Simulation summary

[r2SCAN meta-GGA] Sr2Ru4Si2AsP [Amm2], -3% uniaxial strain along [010], other dimensions held: computed band gap Eg = 0.00 eV
[HSE06 hybrid DFT] VZrCN [I4₁md], using the VNbCN cell parameters: computed band gap Eg = 0.00 eV
[CAM-B3LYP] Tl2MnSnTe4 [I-42m]: computed band gap Eg = 3.55 eV
[DFT-LDA] NaAg4Cl5 [I4/mmm], +1.5% uniaxial strain along [001]: computed band gap Eg = 0.69 eV
[HSE06 hybrid DFT] cobalt aluminum silicide Co₂AlSi₂ [P3̄m1], +2% biaxial strain parallel to (0001): computed band gap Eg = 0.00 eV
[HSE06 hybrid DFT] SnSeTe [P3̄m1], -3% biaxial strain parallel to (0001): computed band gap Eg = 0.00 eV
[HISS] V-Pd-Al compound VPdAl₂ [P4/mmm]: computed band gap Eg = 0.00 eV
[HSEsol] ordered In₀.₅Al₀.₅Te [C2/m]: computed band gap Eg = 0.00 eV